DFT results

elementary step c-(CH(O)CHCHCHCHCH)* → C6H6* + O* over Rh(100) by harmonic transition-state theory on rev-vdW-DF2 (remark: this method missed its lab check on barriers) -> decadic logarithm of the forward rate coefficient in s⁻¹ at 200 °C 9.5, decadic logarithm of the forward rate coefficient in s⁻¹ at 300 °C 10.1, decadic logarithm of the forward rate coefficient in s⁻¹ at 400 °C 10.6, 300 °C reverse rate constant per site at unit coverages, log10(k/s⁻¹) -1.1
gas-phase ligand exchange Hf(N(CH3)2)4 + SiH2I2 → Hf(N(CH3)2)3I + SiH2IN(CH3)2 by ωB97X-D3(BJ) -> ΔS of reaction at 1 bar and 298 K -10.2 J/(mol K), ΔZPE of reaction 8.2 kJ/mol
Nb_2 supported on β-Si3N4 (10-10) with 4.5 NH2 per nm² and 4.5 NH per nm², lowest form found, unreacted with the surface by HSE06+D3(BJ)//r²SCAN+rVV10 (remark: the same calculation in r2SCAN+rVV10 missed its lab check; may include a change of the surface itself; rests on an intact structure that is metastable against reacting with the surface) -> energy gain per atom on clustering of isolated adatoms (positive if clustering is favourable) 1.29 eV, adatom detachment energy (one atom, final state an isolated adatom) 2.58 eV, average energy per atom needed to remove all atoms of the cluster from the surface to vacuum as free atoms 3.10 eV
excess W atom in non-crystalline Si3N4, charge 0, mean over cells' lowest sites by r²SCAN (remark: this method missed its lab check; a learned potential made the glass; the guest binds to a flaw of the glass in some cells) -> shortest interatomic distance from W 2.00 Å
interstitial O near the Si(111)/SiO2 interface, 0.7 Å into the Si from interface 1, bonded to 2 Si at charge 0, bonded to 2 Si at charge -2 by HSE (remark: one site in one model; one charge is only metastable; its rebonding leaves an atom further out short of a bond; this method missed its lab check; includes rebonding) -> 1D configuration coordinate offset ΔQ, charge states 0/-2 11.3 amu^½ Å
amorphous Ga-Zn mixed oxide with a molar Ga-to-Zn ratio of 2:1, O atom (bonded to 1 Ga and 2 Zn; 2.68 Å from the defect) at interstitial H (charge -1; as a hydroxyl; nearest metals Zn at 2.2 Å, Zn at 2.5 Å, Ga at 2.5 Å, Ga at 2.7 Å and Ga at 2.7 Å) by r²SCAN (remark: such values missed their lab check; a learned potential made the glass; the structure isn't a minimum in HSE06; metals trap two of the electrons; includes a lasting rearrangement of the glass) -> nuclear quadrupole coupling constant C_Q of ¹⁷O 4.62 MHz, EFG asymmetry parameter η 0.51
reactant adduct of the vapor-phase abstraction step Al(C2H5)3 + H → Al(C2H4)(C2H5)2 + H2, doublet by ωB97M-V//ωB97X-D3(BJ) (remark: not checked against measurements) -> ΔH(298 K) relative to separated reactants -69.5 kJ/mol
PF3/Si-covered δ-Ni2Si(100) (b < a < c, Ni-terminated, 15.3 Si/nm²), 1.05 nm² cell by rev-vdW-DF2 (remark: this method missed its lab check on clean surfaces; it binds differently on the clean surface) -> E_ads − E_ads(clean surface), positive if weaker 1.32 eV
unmodified molybdenum (110), ordered monolayer of the phosphonic acid C6H2F5O3P (R-PO(OH)2 → RPO3H* + ½ H2, R = pentafluorophenyl), 3.58 molecules per nm², 2 per cell by rev-vdW-DF2 (remark: this kind of calculation missed its lab check; such tilts were far too large) -> average tail tilt angle from the surface normal 10 deg
initially unpassivated niobium (110) surface with sulfur adsorbed to an areal density of 9.8 atoms/nm², 0.92 nm² cell by r²SCAN+rVV10 (remark: a rebuilt layer, which a real surface needn't reach; this method missed its lab check on level shifts) -> work function 5.12 eV, Δφ vs. the unmodified surface 0.43 eV
zinc-blende Si0.5Ge0.5, Au_{Si} defect, an ordered alloy, charge +1, spin 1, about C1 symmetry, nucleus: Ge with 3 Si at 2.38 to 2.42 Å and 1 Au at 2.50 Å, 2.5 Å from the atom with the most spin by HSE (remark: the ground state is unsure; the isotropic part lacks core polarization) -> ⁷³Ge A-tensor principal component with the smallest absolute value -6.51 MHz, intermediate-magnitude principal value of the ⁷³Ge hyperfine tensor -6.99 MHz, principal ⁷³Ge HFCC of greatest magnitude -22.3 MHz
copper (Cu) [Fm-3m, No. 225], ordered alloy with Ge on 1 of 16 Cu sites, neutral Cu15Ge cell of symmetry Im-3m, in tension along [110], other stresses relaxed by r²SCAN -> strain perpendicular to both the pulling direction and [001] at 1% axial extension 0.1 %, strain perpendicular to both the pulling direction and [001] at 2.5% axial extension 0.4 %, strain perpendicular to both the pulling direction and [001] at 5% axial extension 0.9 %, strain perpendicular to both the pulling direction and [001] at 6.2% axial extension 1.2 %, strain perpendicular to both the pulling direction and [001] at 7.5% axial extension 1.7 %, strain perpendicular to both the pulling direction and [001] at 8.1% axial extension 1.9 %